Simulation summary

compound & symmetry & system & functional & result & measured \\
\hline
Al2Co2Pb & P-3m1 & - & r²SCAN & density 8.191 g/cm³; mean distance to the nearest neighbour 2.412 Å; lattice constant a 4.249 Å; lattice constant c 4.915 Å; mean distance from the Pb site to its 6 nearest neighbours 2.562 Å & - \\
BaFGaSi & P4/nmm & - & PET-MAD-S 1.6 (machine-learned potential) & energy of formation -1.78 eV per atom & - \\
C8H20Cl4Se2Sn & P2_1/c & at 2 gigapascals & rVV10 & hole mass (harmonic mean over directions) 2.403 m_e & - \\
MgVO3 & Cmcm & +1.6% biaxial strain in the (100) plane & r²SCAN & calculated band gap 1.78 eV & - \\
ordered Hf0.5Zr0.5O2 & Pm & - & GGA-PBEsol & calculated band gap 3.53 eV & - \\
Zr3RuSi3 & C2/m & - & GGA-PBEsol & energy of formation -0.99 eV per atom & - \\
AgBaBiSr & F-43m & +1% (111) biaxial strain & LAK & energy relative to the unstrained cell 1.002 meV/atom; mean in-plane stress, positive in tension 0.495 GPa & - \\
CuGa2LaPt4 & C2/m & under biaxial strain of +1.5% in the (001) plane, other dimensions fixed & r²SCAN & mean distance to the nearest neighbour 2.641 Å; shortest distance from La to its first shell of neighbours 3.158 Å; longest distance from La to its first shell of neighbours 3.160 Å & - \\
trigonal Se & - & - & r2SCAN+D3(BJ) & bulk modulus 19 GPa & bulk modulus 8.3 GPa (298 K) \\
LaO4SrV & I4mm & - & GGA-PBEsol & density of states within about 0.4 eV of the Fermi level 0.332 states/eV per atom; spin polarisation near the Fermi level 59.21 %; largest spin moment on one atom 1.309 μB & - \\
WMoS3Se & - & sheet, +2% uniaxial strain in its plane, at right angles to a shortest lattice vector, other dimensions held & HSE06 & mean electron mass 0.33 electron masses & - \\
ordered Hg0.2Mg0.8Te & R3m & - & GGA-PBEsol & volume 33.6 Å³ per atom & - \\
NbRu2In & Fm-3m & - & PET-OMat-S (machine-learned potential) & bulk modulus 206 GPa & - \\
MnSb2Ti & P-3m1 & - & HSE06 & bulk modulus 69 GPa & - \\
MgSc2Te4 & R-3m & - & r2SCAN+D3(BJ) & elastic Debye temperature 222.8 K & - \\
NpCuNO & P4/nmm & - & LDA & volume 11.1 Å³ per atom & - \\